Computed values

| Crystal | System | Theory | Remark | Core-level Al 2p3/2 binding energy (from the vacuum level of the adsorbate-free surface, calibrated to one measured line) [eV] |
|---|---|---|---|---|
| a-Al2O3 functionalized with OH at 7.2 groups/nm² | surface Al atom (bonded to 4 O, and to N of the adsorbate; 1.8 Å below the adsorbate-free surface's top heavy atom) beside intact adsorbed Zr(NMe2)4, surface concentration Γ = 0.45 nm⁻² | PBEsol ΔSCF on r2SCAN+rVV10 geometries | its lab check passed, but had no case like this; one small patch, and a learned potential made the glass; the surface is metastable, as it has a lower form; its calibration, in a metal, may not carry over; at best metastable, as a reacted form is lower | 79.10 |